Calculated properties

formula	space group	system	functional	remark	result
amorphous Si2N2O with 1.7 NH2, 3.4 OH and 3.4 NH per nm²	-	etch step (*NH)(*O)Si(OH)2 + H2O(g) → (*O)Si(OH)3 + *NH2 (H2O breaking the Si-N back bond, with a neighbouring group of the surface as the proton's relay; once the site has reacted with 1 H2O), at the Si that starts bonded to O at 1.62, O at 1.63, O at 1.66 and N at 1.71 Å, whose 1.71 Å bond breaks, 1.18 nm² cell	RPBE//r2SCAN+rVV10	r2SCAN+rVV10 missed its lab check on barriers; its edge-sharing tetrahedra may be unusually reactive; one patch of a glass that a learned potential made; one site of one small amorphous model; the surface is metastable, as it has a lower form	E(TS) − E(adsorbed reactants) 2.49 eV; relative TS energy (separated reactants = 0) 2.05 eV; E_a,rev 0.72 eV
a-SiO2 carrying 2.1 trimethylsilyloxy groups and 2.1 OH per square nanometre	-	surface Si atom (bonded to O and 2 C, and to Cl of the adsorbate; 1.1 Å below the adsorbate-free surface's top heavy atom) beside reacted BCl3 (split into CH3BCl2 (with CH3 from the slab, with no bond to the surface) and Cl (on Si)), surface concentration Γ = 0.69 nm⁻²	r2SCAN on r2SCAN+rVV10 geometries	one small patch, and a learned potential made the glass; the surface is metastable, as it has a lower form; other products may be lower	ground-state q_Bader(Si) 2.93 e; Si Bader charge (core-hole state, incl. hole charge) 2.31 e
Cl-adsorbed RuAl(110) (θ = 12.0 Cl/nm², initially adsorbate-free surface)	-	removal of one surface atom as AlCl3(g), 1.00 nm^2 surface supercell	r2SCAN+rVV10	not checked against measurements; a rebuilt layer, which a real surface needn't reach; an upper bound; r2SCAN+rVV10's magnetism here may be an artefact	E_rem, lowest value among the sites found, any ligands sourced from the surface 1.62 eV
gas-phase dissociative ionization TaCl4(hfac) + e⁻ → TaCl4 + hfac⁺ (rearranged) + 2 e⁻	-	hfac: hexafluoroacetylacetonato	B2GP-PLYP-D3(BJ)//ωB97X-D3(BJ)	not checked against measurements	thermochemical threshold at 0 K 14.55 eV
amorphous In-Ga oxide (In:Ga = 2:1)	-	Ga atom (bonded to 6 O at 1.86 to 2.17 Å), defect-free, quenched sample 8	LAK on r2SCAN geometries	such values missed their lab check; a learned potential made the glass	⁷¹Ga quadrupole coupling C_Q (eQV_zz/h) -26.7 MHz
amorphous ternary oxide containing indium and zinc in a mole ratio of 1 to 5	-	mean spectrum of 8 random O atoms, undefected host, quenched structure no. 3, broadening width 1 eV, energies corrected to reproduce the experimental peak in ZnO	LAK with a full core hole on r2SCAN geometries	not checked against measurements; a learned potential made the glass	O K-edge XAS peak cross-section (1st of 2 peaks) 0.86 Mb; O K-edge XAS intensity at the top of peak 2 of 2 (as a cross section) 0.82 Mb
gaseous MoCl(CO)4	-	name: tetracarbonylchloromolybdenum	G0W0@ωB97X-D3(BJ)//ωB97X-D3(BJ)	not checked against measurements	binding energy of occupied level 1, counted from the highest, with levels of like energy grouped 8.3 eV; binding energy of occupied level 2, counted from the highest, with levels of like energy grouped 8.7 eV; binding energy of occupied level 3, counted from the highest, with levels of like energy grouped 9.0 eV; binding energy of occupied level 4, counted from the highest, with levels of like energy grouped 11.2 eV; binding energy of occupied level 5, counted from the highest, with levels of like energy grouped 11.2 eV; binding energy of occupied level 6, counted from the highest, with levels of like energy grouped 11.5 eV
monoclinic O2Zr	-	V_Zr-Ta_Zr complex, charge state -3	DFT-r2SCAN	-	atoms-in-molecules (AIM) charge of one oxygen atom 1.3 Å from the defect's center -1.14 e; atoms-in-molecules (AIM) charge of one oxygen atom 1.4 Å from the defect's center -1.15 e; atoms-in-molecules (AIM) charge of one oxygen atom 2.5 Å from the defect's center -1.27 e; atoms-in-molecules (AIM) charge of one oxygen atom 2.6 Å from the defect's center -1.19 e; atoms-in-molecules (AIM) charge of one oxygen atom 2.7 Å from the defect's center -1.36 e; atoms-in-molecules (AIM) charge of one oxygen atom 2.8 Å from the defect's center -1.27 e
bare RuO2(110)	-	ordered monolayer of the alcohol C8H18O (R-OH → RO* + H*, R = octyl, H* on a surface anion), 5.1 molecules per nm², 2 per cell	r2SCAN+rVV10 on rev-vdW-DF2 geometries	not checked against measurements; r2SCAN+rVV10's magnetism here may be an artefact; protons moved, so the layer isn't quite the equation's product; without spin, though the layer may be magnetic	reaction energy per molecule relative to the uncoated surface and gas-phase molecules (negative = favorable) -2.13 eV
a single Co adatom on one layer of pseudomorphic Cu on Rh(111)	-	-	transition-state theory on PBEsol	not checked against measurements; the added element's arrangement is assumed; only a scale, as the barrier is under 3 kT	jump rate per path along the easiest diffusion direction at 25 °C 1.4e+11 s⁻¹; jump rate per path along the easiest diffusion direction at 100 °C 2.6e+11 s⁻¹; jump rate per path along the easiest diffusion direction at 250 °C 5.1e+11 s⁻¹; jump rate per path along the easiest diffusion direction at 400 °C 7.5e+11 s⁻¹
AlSb (F-43m) with Cd on 6.25% of the Al sites (1.1×10²¹ cm⁻³)	-	periodic array of neutral dopants, at the undoped r2SCAN+rVV10 lattice	DFT-r2SCAN	the same calculation in HSE06 missed its lab check	change in m_opt with SOC relative to without SOC (undoped host, RBA, matched hole density) 28 %
Si(110), with one H on each top Si atom	-	etch step (*Si)(*SiH)2Si• + NF3(g) → (*Si)(*SiH)2SiF + NF2(g) (the dangling bond taking F from NF3), 1.25 nm² cell	rev-vdW-DF2//r2SCAN+rVV10	r2SCAN+rVV10 missed its lab check on barriers; semilocal DFT tends to lower or remove radicals' barriers	E(TS) − E(adsorbed reactants) 0.01 eV; relative TS energy (separated reactants = 0) -0.11 eV; backward barrier from the surface-bound products 3.03 eV; ΔE_overall (maximum of later-state minus earlier-state energy, incl. desorption) 0.12 eV
transition state of the gas-phase ligand exchange TaH3Cp2 + Zn(C2H5)2 → TaH2(C2H5)Cp2 + ZnH(C2H5)	-	on the singlet potential energy surface	ωB97X-D3(BJ)	-	Zn-H distance (forming bond) 1.72 Å; Mayer bond index for the forming Zn-H bond 0.44
beta-N4Si3	-	point defect Cd_Si, charge state -2, free-carrier scattering neglected, defect concentration 1 × 10²⁰ cm⁻³, directionally averaged	PBEsol (partly with r2SCAN force constants) + T-matrix and Boltzmann transport	the same calculation in r2SCAN missed its lab check on dopants that give free carriers; the defect's scattering is probably a little low; this method makes the pure crystal's conductivity far too high	extra thermal resistivity at T = 300 K 16 m K/kW
orthorhombic SiTi	Pnma, No. 62	(110) cleavage, FeB prototype, lattice setting b < c < a, cleavage between planes spaced 0.47 Å, both surfaces ending in Ti	DFT-r2SCAN	-	broken-bond density 32.3 per nm²; P-wave modulus perpendicular to the plane 332 GPa
amorphous Ga2O3	-	O atom (bonded to 3 Ga; 2.90 Å from the defect) at an O vacancy with one H 2.9 Å away (charge -1; as H on metal; the missing O was bonded to 3 Ga; the metals nearest to the vacant site are Ga at 1.3 Å, Ga at 1.6 Å, Ga at 2.6 Å, Ga at 3.5 Å and Ga at 3.5 Å)	DFT-r2SCAN	such values missed their lab check; a learned potential made the glass; metals trap two of the electrons	oxygen-17 quadrupolar coupling C_Q 5.09 MHz; quadrupolar asymmetry parameter η_Q 0.35
amorphous In-Ga oxide (In:Ga = 3:1)	-	Ga atom (bonded to 4 O at 1.85 to 1.89 Å), defect-free, quenched sample 7	r2SCAN with semicore states	such values missed their lab check; a learned potential made the glass	⁷¹Ga quadrupole coupling C_Q (eQV_zz/h) -10.7 MHz
reaction Mo(CH2CHCH2)Cp(CO)2* + O* → MoCp(CO)2* + CH2CH(CH2)O* on Mo(110) precovered with 4.6 O per nm²	-	cell cross-section 1.75 nm^2	r2SCAN+rVV10//rev-vdW-DF2	the same calculation in rev-vdW-DF2 missed its lab check on clean surfaces' barriers; only an estimate, as no saddle converged; the clean surface's cell may differ in width; the clean surface's value is doubtful	ΔE_a,app (covered − clean), with gas-phase reference states 1.08 eV
(100) face of germanium in the 2×1 reconstruction, with each dimer passivated by one SH and one H and SH confined to one side of the row	-	etch step (*Ge)2(*GeH)Ge(SH) + HBr(g) → (*Ge)2(*GeH)GeBr + H2S(g) (HBr replacing SH), the Ge atom with initial neighbours S 2.27 Å, Ge 2.45 Å, Ge 2.46 Å, Ge 2.51 Å, cleaving its 2.27 Å bond, 1.28 nm² slab cell	transition-state theory on HSE06-D3(BJ)//r2SCAN+rVV10 with a ωB97M-V cluster correction	r2SCAN+rVV10 missed its lab check on barriers	log₁₀ of the barrier-crossing rate (s⁻¹ per free site) from the gas phase at 25 °C and 1 Torr -5.2; log₁₀ of the barrier-crossing rate (s⁻¹ per free site) from the gas phase at 250 °C and 1 Torr -2.1; log₁₀ of the barrier-crossing rate (s⁻¹ per free site) from the gas phase at 600 °C and 1 Torr -0.3; log base 10 of the per-second reaction rate constant of the adsorbed species at 25 °C 0.3; log base 10 of the per-second reaction rate constant of the adsorbed species at 250 °C 5.5; log base 10 of the per-second reaction rate constant of the adsorbed species at 600 °C 8.2
reaction Cu(P(CH3)3)(Cp)* → Cu(Cp)* + P(CH3)3* on Al-terminated θ-CuAl2(001) precovered with 3.3 (Cp) per nm²	-	cell cross-section 1.83 nm^2	r2SCAN+rVV10//rev-vdW-DF2	the same calculation in rev-vdW-DF2 missed its lab check on clean surfaces' barriers; the barrier may be far too high, as the path may not begin at the reactant's lowest pose; the layer rearranges into a higher form than its reference, and a lower one may exist; the search may have missed a lower arrangement of the layer; it binds differently on the clean surface	ΔE_a,app (covered − clean), with gas-phase reference states 2.01 eV
wurtzite GaN	-	Ge_Ga-Be_Ga complex, global-minimum configuration found for each charge state	DD-r2SCAN	not checked against measurements	relaxation volume ΔV_rel of the 0 charge state -8.0 Å3; rate of change of formation energy with (001) in-plane biaxial tensile strain at charge 0 171 meV/%; strain derivative of the defect formation energy for uniaxial stress along [100] (tensile strain positive), charge state 0, minimum over defect orientations 56 meV/%; dE_f/dε for uniaxial stress ∥ [100] (ε > 0 in tension, q = 0, max. over orientations) 58 meV/%
clean W(110) surface	-	O atom (in C5H7CuO2; bonded to C and Cu) of the adsorbed product of the step Cu(acac)2 → Cu(acac)* + acac*, surface concentration Γ = 0.88 nm⁻²	r2SCAN ΔSCF on r2SCAN+rVV10 geometries	its lab check passed, but had no case like this; the product may have lower forms	BE(O 1s) relative to the Fermi edge with single-line experimental calibration 531.27 eV
free-standing (-111) slab of monoclinic (P21/c) HfO2 with 6 cation layers	-	each face with 2 H2O taken up, 2 Gd-for-Hf substitution plus 1 O vacancy per 44 Å² cell, dopants in the slab center	r2SCAN on r2SCAN+rVV10 geometries	not checked against measurements; sensitive to the arrangement of H	absolute change in vacuum-level offset upon doping 0.56 eV
Si0.5Ge0.5(100)-(2×1), with one H on each dimer atom	-	etch step (*Ge)(*Si)(*SiH)GeH + HF(g) → (*Si)(*SiH)GeHF + *GeH (HF breaking the Ge-Ge back bond), at the Ge that starts bonded to H at 1.54, Si at 2.40, Si at 2.46 and Ge at 2.44 Å, whose 2.44 Å bond breaks, 1.22 nm² cell	RPBE//r2SCAN+rVV10	not checked against measurements; one random arrangement of the alloy	E_ads of the reactant (negative if bound) 0.02 eV; energy of reaction (infinitely separated reactants to product) 0.79 eV
luzonite Ga0.75Al0.25As	P-43m, No. 215	point defect P_Al, alloy with ordered site occupancies	DD-RSH-CAM	-	minimum P–As interatomic distance in charge state +2 2.36 Å; P off-site displacement, q = +2 0.01 Å; minimum P–As interatomic distance in charge state 0 2.34 Å; P off-site displacement, q = 0 1.31 Å; minimum P–As interatomic distance in charge state -1 2.36 Å; P off-site displacement, q = -1 1.11 Å
α-BeO	-	point defect H_i, spin-polarized, total moment 1 μB at charge state 0 and 0 μB at charge state -1	HISS	one charge is never the lowest (negative U); this method missed its lab check	(0/1−) charge transition level above the VBM 5.42 eV; (0/1−) charge transition level below the CBM 5.42 eV
baddeleyite-type HfO2	-	H_i-La_Hf complex, global-minimum configuration found for each charge state	DFT-r2SCAN	not checked against measurements	minimum eigenvalue of the elastic dipole tensor P(q = -2), electron chemical potential at the VBM (positive for a defect that expands the host) 16.8 eV; intermediate principal value of the elastic dipole tensor (positive = expansive) for charge state -2, Fermi level at the VBM 18.9 eV; P_max(q = -2, E_F = E_VBM), largest eigenvalue of the elastic dipole tensor (positive = expansion) 28.1 eV
H-decorated N dangling bond with two Si neighbours near the interface of Si3N4 on the polar surfaces of GaN	-	amorphous Si3N4 on GaN(000-1) (N face), interface no. 2, 1.8 Å from the interface into the Si3N4	HISS	one site in one model; a lower structure may be missing; not checked against measurements	ΔE_rxn for passivation at E_F = (E_C + E_V)/2 of GaN (molecular H2 reservoir, negative = exothermic) -2.35 eV
low-density a-InGaZnO4 model with ρ = 5.24 g·cm⁻³	-	O atom (neighbours Ga at 1.81 Å (which has 4 O), Zn at 1.93 Å (4 O), In at 2.04 Å (5 O)), undefected host, quenched structure no. 5, broadening width 1 eV, energies corrected to reproduce the experimental peak in ZnO	LAK with a full core hole on r2SCAN geometries	not checked against measurements; a learned potential made the glass	O K-edge XAS peak cross-section (1st of 4 peaks) 0.98 Mb; O K-edge XAS intensity at the top of peak 2 of 4 (as a cross section) 0.77 Mb; σ_abs at the 3rd of 4 O K-edge peaks 0.79 Mb; σ_peak (O K-edge, peak 4 of 4) 0.71 Mb
ferroelectric o-phase (Pca21) HfO2 (001) layer between two grounded Ti-terminated TiN (111) contacts	-	8 cation planes thick, rock-salt TiN strained to fit the film, abrupt single-domain model, polarization counted from cubic fluorite, with 1/2 F added for each outermost cation at its top interface, polarized toward the top interface, at the interface that the polarization points toward	r2SCAN+rVV10	not checked against measurements	Hf(film)–Ti(electrode) contacts per unit interface area 26.7 per nm²; minimum d(Hf–Ti) across the interface (film Hf, electrode Ti) 2.83 Å; mean contact distance d(Hf_film–Ti_electrode) 3.33 Å
bare Pt(111) surface	-	ordered monolayer of the phosphonic acid C8H19O3P (R-PO(OH)2 → RPO3H* + ½ H2, R = octyl), areal density 5 nm⁻², 1-molecule supercell	optB88-vdW on rev-vdW-DF2 geometries	not checked against measurements; noisy by about 0.05 eV	φ (uncoated substrate) 5.99 eV
outward diffusion of sulfur at the ferromagnetic Co(0001) surface	-	S coverage 2.1 nm⁻², outward, lowest-energy site at 2.15–4.3 Å depth → lowest-energy surface site	r2SCAN+rVV10 on rescaled rev-vdW-DF2 geometries	not checked against measurements; metastable, as a structure with a displaced host atom lies lower; the saddle leads to a state with a displaced host atom; not the effective barrier, as the route passes a lower minimum that would trap the atom	transition-state energy relative to the initial state, excluding zero-point energy 0.15 eV